Simulation summary

| compound | symmetry | theory | result | measured |
|---|---|---|---|---|
| CaMn$_2$F$_6$ | Ccce | r2SCAN+U | crystal density 3.91 g/cm3; energy above the convex hull of competing phases 20 meV/atom | - |
| W$_4$Si$_3$ | P4/nmm | r2SCAN | crystal density 13.61 g/cm3; energy above the convex hull of competing phases 8 meV/atom; cohesive energy E$_c$ 6.75 eV/atom; density of states at the Fermi level 0.23 per eV per atom | - |
| La$_2$CeTh$_4$O$_{13}$ | P1 | r2SCAN | crystal density 8.30 g/cm3; energy above the convex hull of competing phases 15 meV/atom; cohesive energy E$_c$ 7.61 eV/atom | - |
| InGaO | Pbca | r2SCAN | crystal density 5.85 g/cm3; cohesive energy E$_c$ 3.83 eV/atom; density of states at the Fermi level 0.09 per eV per atom | - |
| Al2O3 | Pna21 | r2SCAN | crystal density 3.77 g/cm3; energy above the convex hull of competing phases 24 meV/atom; cohesive energy E$_c$ 6.43 eV/atom | density 3.72 g/cm³ (κ); Al2O3 (phase not stated): cohesive energy 6.33 eV per atom (atomization enthalpy at 298 K, from measured heats, thermochemical cycle) |
| CdSn2As2 | R-3m | r2SCAN+rVV10 | crystal density 6.85 g/cm3; cohesive energy E$_c$ 2.98 eV/atom; density of states at the Fermi level 0.26 per eV per atom | - |
| Sc$_3$Ge | P6$_3$/mmc | r2SCAN | crystal density 4.21 g/cm3; energy above the convex hull of competing phases 140 meV/atom; cohesive energy E$_c$ 4.46 eV/atom; density of states at the Fermi level 0.47 per eV per atom | - |
| WPt3 | I4/mmm | r2SCAN | crystal density 21.02 g/cm3; cohesive energy E$_c$ 6.50 eV/atom; density of states at the Fermi level 0.671 per eV per atom | - |